DFT results

Q: What does PET-OMat-S (machine-learned potential) give for a neutral missing Ag atom in MgYAgCu in #216 (relative to the pure elements, supercell of 32 atoms)?
A: The E_f is 0.7 eV.

Q: What does PET-OMAD-S (machine-learned potential) give for La2YSb2 in #127?
A: The elastic constant C44 is 37.61 GPa, the Poisson's ratio (Hill) is 0.313, the speed of sound (longitudinal, polycrystalline) is 3.631 km/s, the polycrystalline transverse sound velocity is 1.894 km/s and the θD from elastic constants is 201.6 K.